atomic O adsorbed on β-Si3N4(0001) with 6.0 F and 6.0 NH per nm², coverage of 0.67 nm⁻²
functional: rev-vdW-DF2//r2SCAN+rVV10
remark: not checked against measurements; a bond of the surface opens
adsorption energy, defined as E(adsorbate/surface) − E(surface) − E(free adsorbate): -2.75 eV
adsorption energy relative to ½ O$_2$: 0.34 eV

Hf(NMe2)4 adsorbed on bare amorphous InGaZnO4, non-dissociative adsorption, θ = 0.86 nm⁻²
functional: r2SCAN+rVV10
remark: not checked against measurements; partly dissociated, with a bond stretched by over 18%; one small patch, and a learned potential made the glass
adsorption energy, defined as E(adsorbate/surface) − E(surface) − E(free adsorbate): -4.40 eV

CH2 adsorbed on bare TiN(100), coverage 0.86 per nm², intact
functional: vdW-DF2
remark: the same calculation in r2SCAN+rVV10 missed its lab check
adsorption energy, defined as E(adsorbate/surface) − E(surface) − E(free adsorbate): -2.76 eV

CH$_3$CH$_2$NHCH$_3$ adsorbed on the Ni (111) facet
functional: rev-vdW-DF2
remark: this method missed its lab check
energy of adsorption (negative = exothermic): -1.21 eV
ΔE$_f$ (vs. CH$_4$(g), NH$_3$(g), H$_2$(g)): 1.23 eV

hexafluoroacetylacetone (enol) adsorbed on bare α-quartz SiO2(0001), closed by siloxane bridges, non-dissociative adsorption, θ = 0.70 nm⁻²
functional: r2SCAN+rVV10
remark: not checked against measurements
adsorption energy, defined as E(adsorbate/surface) − E(surface) − E(free adsorbate): -0.57 eV

Zr(OMe)4 adsorbed on hydroxylated α-Al2O3(0001), with 15.3 bridging OH per nm², non-dissociative adsorption, θ = 0.73 nm⁻²
functional: r2SCAN+rVV10
remark: not checked against measurements; counts from the monomer, though the vapour can be largely dimers
adsorption energy, defined as E(adsorbate/surface) − E(surface) − E(free adsorbate): -1.95 eV

SiCl$_2$ on Si-terminated NbSi$_2$(10$\bar{1}$2)
functional: rev-vdW-DF2
remark: this method missed its lab check
energy of adsorption (negative = exothermic): -2.05 eV
ΔE$_f$ (vs. HCl(g), SiH$_4$(g), H$_2$(g)): -2.25 eV

EtI adsorbed on bare monoclinic WO3(001), coverage 0.92 per nm², intact
functional: rev-vdW-DF2//r2SCAN+rVV10
remark: not checked against measurements
adsorption energy, defined as E(adsorbate/surface) − E(surface) − E(free adsorbate): -0.69 eV

CH$_3$ on a distorted clean cubic TaN(100) surface, non-dissociative adsorption, θ = 0.65 nm⁻²
functional: RPBE
remark: the same calculation in r2SCAN+rVV10 missed its lab check; the thin slab distorts; the surface is metastable, as it has a lower form
adsorption energy, defined as E(adsorbate/surface) − E(surface) − E(free adsorbate): -2.14 eV

SiBr2 adsorbed on Si-terminated ZrSi2(021) (axes c < a < b)
functional: r2SCAN+rVV10//rev-vdW-DF2
remark: the same calculation in rev-vdW-DF2 missed its lab check; some starts fell apart, so it may be short-lived
energy of adsorption (negative = exothermic): -2.77 eV
ΔE$_f$ (vs. HBr(g), SiH$_4$(g), H$_2$(g)): -2.71 eV

C$_2$H$_2$ adsorbed on the Pt (111) facet
functional: RPBE//rev-vdW-DF2
remark: the same calculation in rev-vdW-DF2 missed its lab check
energy of adsorption (negative = exothermic): -1.91 eV
formation energy referenced to gas-phase CH$_4$ and H$_2$: 2.63 eV

H$_2$O on F-terminated monoclinic HfO$_2$($\bar{1}$11), 18.3 F per nm², non-dissociative adsorption, θ = 0.76 nm⁻²
functional: RPA+rSE@PBEsol//r2SCAN+rVV10
remark: not checked against measurements; the surface is metastable, as it has a lower form; a bond of the surface opens
adsorption energy, defined as E(adsorbate/surface) − E(surface) − E(free adsorbate): -1.11 eV